| Crystal | Symmetry | System | Theory | Remark | Result |
|---|---|---|---|---|---|
| AgTi3S3 | P63/mmc | - | PET-MAD-S 1.6 (machine-learned potential) | without LO-TO splitting | highest phonon wavenumber at q = 0 (without LO–TO splitting) 394 cm⁻¹ |
| VTiC2 | R-3m | +1% biaxial strain parallel to (11-20) | r²SCAN | - | density of states within about 0.2 eV of the Fermi energy 0.421 states/eV per atom; avg. Fermi velocity vF 4.148 10⁵ m/s; E_strained − E_unstrained 3.676 meV per atom; mean in-plane stress σ∥ (positive = tensile) 6.283 GPa |
| ordered Ga0.5Al0.5P | P3m1 | - | GGA-PBEsol | - | mean atomic volume 20.3 Å³/atom |
| hcp Sn | P63/mmc | - | r²SCAN | doubtful | avg. Fermi velocity vF 13.59 10⁵ m/s |
| InGa4P3As2 | R3m | - | GGA-PBEsol | - | mean atomic volume 22.1 Å³/atom |
| IrSbTe | Pca21 | - | GGA-PBEsol | without LO-TO splitting | highest phonon wavenumber at q = 0 (without LO–TO splitting) 209 cm⁻¹ |
| Sr2VAl3O8 | P21 | - | PBE+U | - | largest on-site spin moment 1.860 Bohr magnetons |
| cubic perovskite PbRbBr3 | - | at a pressure of 4 GPa | SCAN | - | harmonic mean of the directional hole effective masses 0.095 m0 |
| VNb2TaO10 | Pm | -2.25% biaxial strain parallel to (001) | PET-OMat-S+D3(BJ) (machine-learned potential) | - | mean atomic volume 13.5 Å³/atom |
| Ni2PdPtGe4 | Pm | - | GGA-PBEsol | - | computed band-gap energy 0.00 eV |
| Pd4FeDy | P-6m2 | - | PET-OMat-S (machine-learned potential) | - | mean atomic volume 17.7 Å³/atom |
| MoW2O9 | Cmmm | - | r²SCAN | doubtful: it includes the strain energy of another functional's geometry | E_form -2.15 eV per atom |